Simulation summary

r2SCAN ΔSCF on r2SCAN+rVV10 geometries predicts that a Cu atom (in C10H14CuO4; bonded to O and C, and to 3 Mo of the surface) of the adsorbed product of the step Cu(acac)2 → Cu(acac)* + acac* on adsorbate-free Mo (110) facet (coverage 0.89 × 10¹⁴ cm⁻²) (remark: not checked against measurements; the product may have lower forms; less sure for a transition metal in a compound) has a core-level Cu 2p3/2 binding-energy shift (relative to Cu bonded to 2 O and 2 C in gaseous Cu(hfac)(vtms), after adding the adsorbate-free surface's work function) of -2.33 eV, an initial-state part of the Cu 2p3/2 shift (relative to Cu bonded to 2 O and 2 C in gaseous Cu(hfac)(vtms), after adding the adsorbate-free surface's work function) of 0.16 eV and a final-state (screening) part of the Cu 2p3/2 shift (relative to Cu bonded to 2 O and 2 C in gaseous Cu(hfac)(vtms), after adding the adsorbate-free surface's work function) of -2.49 eV.